At the PBEsol level, the band of the scissor of CH2 bonded to two C (mixed with the antisymmetric deformation of CH3 bonded to C; one mode per cell) at the reacting site after the step O-H* + Si(nPr)Cl3 → O-Si(nPr)Cl2* + HCl on α-Al2O3(0001) (hydroxylated, bridging OH: 15.3 nm⁻²) (1.4 nm² cell) (remark: not checked against measurements; the product may have lower forms; rough, from few k-points) shows a per-cell infrared absorption intensity summed over x and y in the surface plane of 7.7 km/mol.
At the rev-vdW-DF2 level, the band of the O-H stretch of hydrogen-bonded OH bonded to Si (the 2nd highest in wavenumber of 3 such; one mode per cell) at the reacting site after the step O-H* + SiMe3(NC4H8) → O-SiMe2(NC4H8)* + CH4 on amorphous SiO2 with 4.1 OH per nm² (1.5 nm² cell) (remark: not checked against measurements; one small patch, and a learned potential made the glass; the product may have lower forms) shows an infrared intensity I⊥ (per cell, field perpendicular to the surface plane) of 1.2 km/mol.
According to r2SCAN+rVV10, the band of the scissor of NH2 bonded to Si (2 modes per cell) at the reacting site after the step N-H* + Mo(NtBu)2(NMe2)2 → N-Mo(NtBu)2(NMe2)* + HNMe2 on β-Si3N4(0001) with surface densities of 6.0 nm⁻² for NH2 and 6.0 nm⁻² for NH (1.5 nm² cell) (remark: not checked against measurements; the product may have lower forms) has an infrared intensity I⊥ (per cell, field perpendicular to the surface plane) of 40 km/mol.
According to r2SCAN+rVV10, the band of the antisymmetric C-H stretch of CH3 bonded to O (2 modes per cell) at the reacting site before the step OMe* + H* → MeOH (earlier: MeOH dissociates at a bond to H) on uncovered (110) face of molybdenum (1.1 nm² cell) (remark: not checked against measurements) has an infrared intensity I⊥ (per cell, field perpendicular to the surface plane) of 0.1 km/mol.
According to r2SCAN+rVV10, the band of the antisymmetric C-H stretch of CH3 bonded to N (2 modes per cell) at the reacting site before the step NMe2* + H* → HNMe2 (earlier: HNMe2 dissociates at a bond to H) on bare Ru(0001) (1.0 nm² cell) (remark: not checked against measurements) has an infrared intensity I⊥ (per cell, field perpendicular to the surface plane) of 0.0 km/mol.
At the PBEsol level, the band of the symmetric Si-O stretch of O bonded to two Si (mixed with the symmetric Si-C stretch of CH3 bonded to Si; one mode per cell) at the reacting site after the step O-H* + SiMe3(NMe2) → O-SiMe3* + HNMe2 on OH-functionalized Si(111) surface with one group bonded to each top-layer Si (1.2 nm² cell) (remark: not checked against measurements; an idealized termination; the product may have lower forms) shows an infrared intensity I⊥ (per cell, field perpendicular to the surface plane) of 0.0 km/mol.
According to rev-vdW-DF2, the band of the wag of SiH2 bonded to two O (mixed with the antisymmetric Si-O stretch of O bonded to Ga and Si; one mode per cell) at the reacting site after the step O-H* + O-SiH2(NHtBu)* → (O)2SiH2* + tBuNH2 (earlier: SiH2(NHtBu)2 binds at O-H and loses NHtBu as tBuNH2) on amorphous InGaZnO4 slab bearing 6.9 OH per square nanometer of surface (1.2 nm² cell) (remark: not checked against measurements; one small patch, and a learned potential made the glass; the product may have lower forms) has an infrared intensity I⊥ (per cell, field perpendicular to the surface plane) of 0.1 km/mol.
According to PBEsol, the band of the bend of NH bonded to three Al (the 2nd highest in wavenumber of 3 such; one mode per cell) at the reacting site after the step N-H* + N-Hf(NH2)3* → (N)2Hf(NH2)2* + NH3 (earlier: HfCl4 binds at N-H and loses Cl as HCl, then NH3 replaces the grafted group's Cl with NH2, releasing HCl (three times)) on AlN(10-10), with one NH2 on each top Al and one H on each top N (0.9 nm² cell) (remark: not checked against measurements; the product may have lower forms; rough, from few k-points) has a per-cell infrared absorption intensity summed over x and y in the surface plane of 300 km/mol.
At the rev-vdW-DF2 level, the band of the bend of OH bonded to two Hf (the 2nd highest in wavenumber of 4 such; one mode per cell) at the reacting site after the step O-H* + SiCl4 → O-SiCl3* + HCl on hydroxylated monoclinic HfO2(-111), with 2.3 terminal OH and 2.3 bridging OH per nm² (1.3 nm² cell) (remark: not checked against measurements; the product may have lower forms) shows an infrared intensity I⊥ (per cell, field perpendicular to the surface plane) of 0.4 km/mol.
According to r2SCAN+rVV10, the band of the antisymmetric N-H stretch of NH2 bonded to two Rh (2 modes per cell) at the reacting site after the step N2H4 → NH2* + NH2* (N2H4 dissociates at its N-N bond) on uncovered (111) face of rhodium (1.0 nm² cell) (remark: not checked against measurements; the product may have lower forms) has an infrared intensity I⊥ (per cell, field perpendicular to the surface plane) of 0.0 km/mol.
At the rev-vdW-DF2 level, the band of the torsion of CH3 bonded to N (mixed with the skeletal bend at Hf bonded to three N and O; 2 modes per cell) at the reacting site after the step O-H* + Hf(NMe2)4 → O-Hf(NMe2)3* + HNMe2 on Si0.5Ge0.5(100), with OH on each dimer's Si and H on its Ge, on alternate sides of the row (1.2 nm² cell) (remark: not checked against measurements; one random arrangement of the alloy; the product may have lower forms) shows an infrared intensity I⊥ (per cell, field perpendicular to the surface plane) of 0.0 km/mol.
At the PBEsol level, the band of the umbrella of CH3 bonded to Si (3 modes per cell) at the reacting site after the step O-H* + SiMe3(NMe2) → O-SiMe3* + HNMe2 on TiN(111), with a full layer of O in the places of the next N, and H on one O in three (0.9 nm² cell) (remark: not checked against measurements; an idealized termination; the product may have lower forms) shows an infrared intensity I⊥ (per cell, field perpendicular to the surface plane) of 25 km/mol.
At the r2SCAN+rVV10 level, the band of the O-H stretch of weakly hydrogen-bonded OH bonded to three La (the lower in wavenumber of 2 such; one mode per cell) at the reacting site before the step O-H* + MoO2Cl2 → O-MoO2Cl* + HCl on hydroxylated (0001) surface of hexagonal La2O3 with 10.0 OH groups per square nanometer (1.2 nm² cell) (remark: not checked against measurements; one of several forms of this termination) shows an infrared intensity I⊥ (per cell, field perpendicular to the surface plane) of 6.2 km/mol.